We ran HSE on AuBr5K2 (space group C2/m, #12) and found that its calculated bandgap energy is 1.56 eV.

We ran r²SCAN on Li3In2 (space group R-3m) and found that its N(E) within ~0.2 eV of E_F is 0.197 states/eV per atom.

We ran GGA-PBEsol on Fe8Ni2InGa3 (space group Pm) and found that its mean bond length at the Ga site for 14-fold coordination is 2.673 Å and its mean bond length at the In site for 14-fold coordination is 2.726 Å.

We ran HSE on the S_Se defect (site 2 of 10) in a sheet of Hf3Se10TiZr (1 out of 20) and found that its calculated maximum bandgap in the neighbourhood of the Fermi energy is 1.014 eV and its calculated energy gap between occupied and unoccupied states is 1.014 eV.

We ran HSE on Mg3O8V2 (space group Cmce, #64) and found that its calculated maximum bandgap in the neighbourhood of the Fermi energy is 5.102 eV and its calculated energy gap between occupied and unoccupied states is 5.102 eV. Experiment gives it an optical gap of 3.85 eV (fundamental absorption boundary, optical absorption).

We ran PET-OMat-S (machine-learned potential) on the Sn_In defect (site 6 of 7) in As2In7P4Sb (space group Imm2, #44) (1 out of 14) and found that its substitutional energy is 0.61 eV.

When the Ir_Co defect in CoMn6Pt (space group P4/mmm, #123) (1 out of 4) is calculated with r²SCAN, the N(E) within ~0.4 eV of E_F is 1.204 states/eV per atom, the electron spin polarization in an energy window around E_F is 23.23 %, the total spin magnetic moment of the cell is 74.12 Bohr magnetons and the maximum local spin moment is 3.033 Bohr magnetons.

When a (100)-oriented surface of Cu2InSn (space group Pmmn, #59) (film 4.1 angstroms in thickness) is calculated with GGA-PBEsol (remark: doubtful), the N(E) within ~0.2 eV of E_F is 0.584 states/eV per atom.

When a sheet of TeAsCl (space group P63mc) (1 layer) is calculated with HSE06+D3(BJ), the calculated lowest direct bandgap is 2.732 eV and the hole conductivity effective mass (directional harmonic mean) is 0.816 m0.

When the neutral V_In defect (site 1 of 3) in In3N7Sc3Y (space group Cm, #8) (42 atoms per supercell, pure elements as reference) is calculated with r²SCAN, the defect formation energy is 5.52 eV.

We ran r²SCAN on the Al_Fe defect in FeIr4 (space group C2/m, #12) (1 out of 6) and found that its lattice parameter a is 8.503 Å, its b is 3.838 Å, its c-axis lattice parameter is 6.017 Å, its average of the 12 shortest interatomic distances from the doping site is 2.707 Å and its relative variation of the volume per atom is 0.265 %.

We ran GGA-PBEsol on CaCd2SbBr3 (space group P4/mmm) and found that its E_form is -0.97 eV/atom.

We ran HSE on the Au_Pt defect in BaCuPt (space group P-6m2, #187) (1 out of 8) and found that its N(E) within ~0.4 eV of E_F is 0.292 states/eV per atom.

When Cd5HgS3Se3 (space group Cm) is calculated with HSE, the calculated bandgap energy is 1.46 eV.

We ran DFT-LDA on a (100)-oriented surface of F6SrTe (space group C2/m, #12) (film 4.5 angstroms in thickness) (remark: doubtful: it includes the strain energy of another functional's geometry) and found that its γ_surf is 0.35 J m-2.

We ran CAM-B3LYP on O8P2RuSr (space group C2/m, #12) (remark: doubtful) and found that its calculated maximum bandgap in the neighbourhood of the Fermi energy is 5.357 eV.